Computed values

NaLaZr2O6 (Imm2)
functional: PBEsol
enthalpy of formation: -3.24 eV/atom

(110)-oriented SrAg2 surface (Imma), 10.3 Å slab
functional: PET-OMat-S (machine-learned potential)
surface formation energy: 0.62 J m-2

(101)-oriented Hf4NiP surface (P4/mcc), 8.0 Å slab
functional: PBEsol
workfunction: 3.67 eV

Pt3CuAl4 (R3)
functional: revPBE
remark: doubtful: the average over energy may be far from the value at the Fermi level itself, and can even change the other way
electronic DOS in a window of about ±0.4 eV centered on the Fermi energy: 0.215 states/eV per atom

(100)-oriented CoNi2Si6 surface (I4/mmm), 7.6 Å slab
functional: MACE-MPA-0 (machine-learned potential)
surface formation energy: 1.34 J m-2

TiSi2-type titanium digermanide
functional: LDA
electronic DOS in a window of about ±0.2 eV centered on the Fermi energy: 0.374 states/eV per atom

MgBi2TiS6 (R3), Zn_Bi (site 2 of 2), 1/6 substitution
functional: LDA
remark: doubtful
M_tot per cell: 0.000 μB
maximum site-projected spin moment: 0.000 μB

ordered HfVGe0.5Si0.5 (P4mm), neutral Si_Ge, relative to the pure elements, supercell of 24 atoms
functional: LDA
remark: doubtful: it includes the strain energy of another functional's geometry
ΔEf: -0.25 eV

α-cristobalite-like CO2 (P41212)
functional: PBE
enthalpy of formation: -0.83 eV/atom

PtPd3Te4Se4 (P3m1), S_Se (site 2 of 4), 1/12 substitution
functional: PBE
electronic DOS in a window of about ±0.4 eV centered on the Fermi energy: 0.410 states/eV per atom

Hf2TiSnS8 (Cm), free-standing 2D crystal, 1-layer slab
functional: PET-MAD-S 1.6+D3(BJ) (machine-learned potential)
enthalpy of formation: -1.40 eV/atom

FeNi2 (P2/m)
functional: PET-OMat-S (machine-learned potential)
enthalpy of formation: -0.05 eV/atom